First-principles data

low-density amorphous structure of InGaZnO4 at 5.24 grams per cubic centimetre, Ga atom (bonded to 4 O; 3.11 Å from the defect) at an O vacancy (charge 0; the missing O was bonded to 1 In and 2 Zn; nearest metals In at 1.7 Å, Zn at 1.7 Å, Zn at 2.9 Å, Ga at 3.1 Å and Ga at 3.3 Å) by r²SCAN (remark: such values missed their lab check; a learned potential made the glass) => C_Q (e²qQ/h) of ⁷¹Ga -12.1 MHz, EFG asymmetry parameter η 0.61
zinc-blende InP [F-43m], La on In's site, neutral, 1e20 defects/cm³ by r2SCAN + T-matrix and Boltzmann transport (remark: this method missed its lab check) => κph at 300 K for a 20 nm phonon-boundary scattering length 3.71 W/(m K), κph at 300 K for a 100 nm phonon-boundary scattering length 7.64 W/(m K), κph at 300 K for a 1000 nm phonon-boundary scattering length 13.1 W/(m K)
bare β-Ga2O3(010), C atom (in C5HF6O2; bonded to 3 F and C; C-F 1.33 to 1.35 Å, C-C 1.56 Å) of reacted hexafluoroacetylacetone (enol) (split into C5HF6O2 (on Ga and O) and H (on O)), coverage 0.73 per nm² by r2SCAN ΔSCF on r2SCAN+rVV10 geometries (remark: its lab check passed, but had no case like this; the surface is metastable, as it has a lower form; other products may be lower) => C 1s binding energy (referenced to the vacuum level of the adsorbate-free surface, calibrated to one measured line) 297.45 eV
the gas-phase dissociative ionization e⁻ + ZnF(NH2) → Zn(NH2) + F⁺ + 2 e⁻ by PBE0-D3(BJ)//ωB97X-D3(BJ) (remark: not checked against measurements) => thermochemical threshold at 0 K 22.66 eV
monoclinic (P21/c) HfO2, clamped to the polar phase's (011) plane at +1% biaxial strain, in its own lowest orientation by HSE06 on r2SCAN+rVV10 geometries (remark: not checked against measurements) => calculated band gap Eg 5.8 eV
gaseous BH3, 10 Pa in 100 Pa N2 by ωB97M-V//PBE0-D3(BJ) (remark: not checked against measurements) => log10 of the equilibrium monomer fraction at 100 °C, per formula unit -6.1, log10 of the equilibrium monomer fraction at 200 °C, per formula unit -3.6, log10 of the equilibrium monomer fraction at 300 °C, per formula unit -2.0, log10 of the equilibrium monomer fraction at 400 °C, per formula unit -0.9
interface between Si4O5N2 and Si(001), Si dangling bond (backed by three Si, a model of the Pb1 centre) near the interface, 1.0 Å into the Si from interface 2, total charge 0, reaction: Si• + NH3 → Si-NH2 + H by r²SCAN (remark: one path at one site in one model; the bonds that change differ from those named; the released atom ends up bonded, not free; more than one step, with one saddle converged; only H's modes are counted; not checked against measurements) => ZPE(TS) − ZPE(initial state), H isotope -0.198 eV, ZPE correction to Ea,fwd with D in place of H -0.140 eV, ΔZPE‡_rev (H) -0.089 eV, zero-point energy correction to the reverse barrier for deuterium -0.063 eV, ZPE(final state) − ZPE(initial state), H isotope -0.109 eV, ΔZPE of reaction for D -0.077 eV
α-Al2O3 [R-3c], Ge on Al's site next to interstitial H, charge 0, atom: Ge with 1 H at 1.48 Å and 6 O at 2.02 to 2.04 Å, part of the defect by r2SCAN ΔSCF (remark: such values missed their lab check) => Ge 2p core-level shift with respect to Ge_Al in the +1 charge state -1.22 eV, Ge 2p BE shift due to initial-state effects, relative to the Ge-on-Al defect at q = +1 -0.95 eV, final-state screening term in ΔEB(Ge 2p) relative to Ge_Al(q = +1) -0.27 eV
germanium, V_Ge-Bi_Ge associate, total magnetic moment 2 μB for q = -1 and 1 μB for q = -2 by r2SCAN + one-dimensional multiphonon theory with HSE06 coupling (remark: the spin is unsure; depends on the cell's size; from an extrapolated curve; other routes probably dominate; such values missed their lab check badly, and real capture can be far faster) => hole capture cross section by direct multiphonon emission at 300 K for the defect in charge state -2 1.4e-24 cm²
gaseous SnCl4(NCMe), name: (acetonitrile)tetrachlorotin by ωB97M-V without VV10//ωB97X-D3(BJ) => electric dipole moment 8.22 D
a free-standing (001) film of 6 cation layers cut from polar orthorhombic (Pca21) ZrO2, polar axis c, 1×2 cell, with 2 × (OH⁻ added on the positive face and H⁺ added on the negative face), doped with 2 N for O and 1 O vacancy per 53 Å² cell, dopants in the outermost cation layer at the polarization's positive face by one-shot HSE06 on r2SCAN+rVV10 orbitals and geometries (remark: the same calculation in r2SCAN+rVV10 missed its lab check; includes a lasting rearrangement of the host; the doped film is only metastable with the dopants in the middle) => segregation energy (mid-slab reference, negative values favourable) -0.962 eV per N
Mo(110) with one threefold-site O atom per two top-layer Mo atoms (2×1 periodicity), surface Mo atom (bonded to O, H and 10 Mo; 1.1 Å below the adsorbate-free surface's top heavy atom) beside intact adsorbed B2H6, adsorbed at an areal density of 0.89/nm² by RPBE ΔSCF on r2SCAN+rVV10 geometries (remark: its lab check passed, but had no case like this; at best metastable, as a reacted form is lower) => Mo 3d5/2 binding energy (referenced to the Fermi level, calibrated to one measured line) 228.01 eV, Mo 3d5/2 binding energy shift relative to the substrate peak 0.11 eV
dinickel silicide [Pnma], free-standing 0.18 nm thick (010) film, number of atomic layers N = 1 by r²SCAN (remark: magnetic here, unlike the bulk, perhaps spuriously) => density of states at the Fermi level 0.437 states/(eV atom)
amorphous oxide with a metal composition of In:Ga:Zn = 5:1:6, Zn atom (bonded to 4 O; 3.13 Å from the defect) at an O vacancy (charge +2; the missing O was bonded to 3 In and 1 Zn; nearest metals In at 2.4 Å, In at 2.5 Å, Zn at 2.7 Å, In at 2.9 Å and Zn at 3.1 Å) by HSE06 on r2SCAN geometries (remark: such values missed their lab check; a learned potential made the glass) => ⁶⁷Zn NQCC (C_Q) 16.4 MHz
intermediate in the aqueous cleavage of the Si-Cl bond of SiH3-Cl by F⁻, 3 further explicit waters, etchant at 1 mol/L, associative path; at this point: adduct by ωB97M-V/SMD//B3LYP-D4 => Si(central)–Cl(leaving) Wiberg index 0.32, q_IAO(central Si) 0.98 e, IAO atomic charge on the departing Cl atom -0.72 e, Wiberg bond index of the newly formed Si–F bond 0.48
tetragonal (P42/nmc) ZrO2 with uncompensated vacancies on 1.56% of the O sites, clamped to the polar phase's (111) plane at 0% biaxial strain, in its own lowest orientation, Zr32O63 cell by GGA-PBEsol (remark: not checked against measurements) => shortest lattice parameter of the pseudocubic cell 5.067 angstrom, intermediate axis length of the pseudocubic unit cell 5.068 angstrom, longest pseudocubic lattice parameter 5.186 angstrom